DFT results

When Mo$_2$Na$_2$O$_7$ (Cmce) is calculated with HSE06 hybrid DFT, the calculated bandgap energy is 4.58 eV.
When the (11$\bar{2}$6) facet of ordered SrThAs$_{1.5}$P$_{0.5}$ (R$\bar{3}$m) is calculated with r²SCAN+rVV10, the surface energy σ is 1.15 J m-2.
When AuPSi (R3m) is calculated with Meep, on r²SCAN with the gap of HSE06, the wire-grid polarizer extinction ratio at 248 nm is 39.3 dB and the 248 nm transmittance as a wire-grid polarizer is 42 %.
When the (11-20) surface of Mg3Rh4Al (R-3m) is calculated with r2SCAN meta-GGA, the surface energy σ is 1.82 J m-2.